Simulation summary

DSH run on Cd1 Pb2 S3 (I4/mmm, no. 139), +1% biaxial strain in the (110) plane finished: computed VBM–CBM gap = 0.99 eV
PET-OMat-S (machine-learned potential) run on Al4 Co5 Fe1 (P4/mmm, no. 123), at 20 GPa finished: mean atomic volume = 10.6 Å³/atom
revM11 run on Hg2 Mg1 Te6 Zn3 (C2, no. 5), -1.6% biaxial strain in the (001) plane finished: computed VBM–CBM gap = 5.56 eV
r2SCAN meta-GGA run on Ba1 Pb1 Te2 (P4/mmm, no. 123) finished: CBM effective mass = 0.17 m_0